Calculated properties

When a single Ti atom adsorbed on the Cu(100) surface at a biaxial tensile strain of 1.5% is calculated with r2SCAN+rVV10, the energy change on exchange with a surface atom is -0.543 eV.